Computed values

According to r2SCAN meta-GGA, the (10-14) surface of geikielite (MgTiO3) (R-3) has a r2SCAN molecular adsorption energy of H₂ of -0.14 eV. According to r2SCAN+U, Fe7Ti5O18 (P1) has a maximum on-site magnetic moment of 3.94 μB, a magnetization of 0.74 T and an energy gain of the FM state over the most stable alternative spin configuration of -43 meV per magnetic atom. According to r2SCAN meta-GGA, Nd₂TeS₂ (P3̄m1) has an E_f of -2.2 eV per atom. According to r2SCAN meta-GGA, CoPdSi (P4/nmm) has an E_f of -0.4 eV per atom. At the HSE06 hybrid DFT level, Rb₂Ca₂Si₃O₉ (Pc) shows a calculated energy band gap of 5.9 eV. According to the study of doping limits (r2SCAN, against HSE06's band edges), Cu₂MgSnTe₄ (I4̄2m) has an EC − EF at the n-type doping limit of 0.405 eV and an E_pin(p-type) − E_VBM of 0.05 eV. According to r2SCAN meta-GGA, the (001) surface of SrMg12Zn23O36 (Cm) has a surface energy of 1.0 J/m^2. According to r2SCAN meta-GGA, Sr2Pt7Al12 (P-6) has a shear modulus of elasticity of 48 GPa and a tensile modulus of 129 GPa.